F7FrY2 in Cmmm, No. 65, O(F) defect (site 2 of 3), 1/21 substitution
functional: r2SCAN+D3(BJ)
energy of substitution: 4.09 eV

kesterite-type copper zinc germanium sulfide, Rh(Cu) defect (site 1 of 2), 1/10 substitution
functional: r2SCAN+D3(BJ)
energy of substitution: 1.69 eV

Ni3YZn2 in Cmmm, No. 65, Hf(Y) defect, 1/6 substitution
functional: GGA-PBEsol
energy of substitution: 0.53 eV

Cu2OTi4 in Fd-3m, No. 227, Ni(Cu) defect, 1/8 substitution
functional: HSE
energy of substitution: -0.92 eV

rock-salt titanium nitride, Pd(Ti) defect, 1/27 substitution
functional: HSE
energy of substitution: 5.84 eV

Mg5RhAg in P4/mmm, Ru substituting for Rh, 1 in 4
functional: r²SCAN
energy of substitution: 1.42 eV

InKS in Cmcm, No. 63, Se(S) defect, 1/12 substitution
functional: LDA
remark: doubtful: it includes the strain energy of another functional's geometry
energy of substitution: 0.39 eV

AuRu2Y3 in P4/mmm, No. 123, Li(Au) defect, 1/4 substitution
functional: PET-OMAD-S (machine-learned potential)
energy of substitution: 1.35 eV

LaPPd in P63/mmc, No. 194, Ag(Pd) defect, 1/8 substitution
functional: GGA-PBEsol
energy of substitution: 1.46 eV

Ge4Ta3Zr2 in P21/c, No. 14, Nb(Ta) defect (14-fold site), 1/12 substitution
functional: r²SCAN
energy of substitution: -0.27 eV

ZrNbV4 in F-43m, Hf substituting for Zr, 1 in 4
functional: LDA
remark: doubtful: it includes the strain energy of another functional's geometry
energy of substitution: -0.15 eV

As2Cu4Sr in P42/mnm, No. 136, Mg(Cu) defect, 1/16 substitution
functional: r2SCAN+D3(BJ)
energy of substitution: -0.63 eV

MgBi2F12 in P-1, O substituting for F (site 4 of 6), 1 in 24
functional: SevenNet-0+D3(BJ) (machine-learned potential)
energy of substitution: 3.22 eV

L12 InPt3 in Pm-3m, No. 221, Ag(Pt) defect, 1/24 substitution
functional: HSE
energy of substitution: 0.48 eV

CrPd2Au in P4/mmm, Pt substituting for Au, 1 in 8
functional: GGA-PBEsol
energy of substitution: -0.27 eV

CsTe3YZn in Cmcm, No. 63, Ca(Y) defect, 1/6 substitution
functional: GGA-PBEsol
energy of substitution: 0.95 eV

V4HfTiO10 in Amm2, S substituting for O (next to 1 Hf and 2 V), 1 in 30
functional: r2SCAN+D3(BJ)-ATM
remark: doubtful: it includes the strain energy of another functional's geometry
energy of substitution: 3.74 eV

AgS2Y in P212121, No. 19, Br(S) defect (site 2 of 2), 1/16 substitution
functional: SevenNet-l3i5 (machine-learned potential)
energy of substitution: 0.04 eV

Al16Pt7Ti6 in Fm-3m, No. 225, Co(Pt) defect (site 1 of 2), 1/7 substitution
functional: PET-OMat-S (machine-learned potential)
energy of substitution: 1.10 eV

HfPt2S3Se3 in P3m1, No. 156, Bi(Se) defect (site 2 of 3), 1/12 substitution
functional: LDA
remark: doubtful: it includes the strain energy of another functional's geometry
energy of substitution: 2.31 eV

Al6Fe in Cmcm, No. 63, As(Fe) defect, 1/4 substitution
functional: r²SCAN
energy of substitution: 2.81 eV

BaPd6Si4 in P-6m2, No. 187, In(Si) defect (8-fold site), 1/12 substitution
functional: BEEF-vdW
energy of substitution: 0.44 eV

red lead in Pbam, No. 55, Br(O) defect (3-fold site), 1/16 substitution
functional: r²SCAN
energy of substitution: 2.06 eV

InGa4AlP6 in Pmm2, Sn substituting for Ga (site 2 of 4), 1 in 8
functional: HSE
remark: doubtful: it includes the strain energy of another functional's geometry
energy of substitution: 2.23 eV

In6As5Sb in P-1, S substituting for As (site 2 of 3), 1 in 10
functional: GGA-PBEsol
energy of substitution: -1.00 eV

TiMnCoSn in F-43m, Mo substituting for Mn, 1 in 8
functional: LDA
remark: doubtful: it includes the strain energy of another functional's geometry
energy of substitution: 1.01 eV

Pt3Ni3Ge2Si4 in Pmm2, As substituting for Si (site 3 of 4), 1 in 16
functional: GGA-PBEsol
energy of substitution: 0.97 eV

Al2NiPt3 in C2/m, No. 12, Ag(Pt) defect (next to 6 Al, 2 Ni and 4 Pt), 1/18 substitution
functional: MACE-MPA-0 (machine-learned potential)
energy of substitution: 1.44 eV

Ta2Si in I4/mcm, Pd substituting for Si, 1 in 8
functional: optB88-vdW
remark: doubtful: it includes the strain energy of another functional's geometry
energy of substitution: 0.84 eV

beryllium diphosphide in C2/c, No. 15, Li(P) defect (site 4 of 5), 1/32 substitution
functional: GGA-PBEsol
energy of substitution: 1.89 eV

Ni8Ta in I4/mmm, No. 139, Co(Ni) defect (next to 11 Ni and 1 Ta), 1/24 substitution
functional: PET-OMat-S (machine-learned potential)
energy of substitution: 0.23 eV

Rh2RuTa in P4/mmm, No. 123, Pt(Ru) defect, 1/8 substitution
functional: HSE
remark: doubtful: it includes the strain energy of another functional's geometry
energy of substitution: -1.19 eV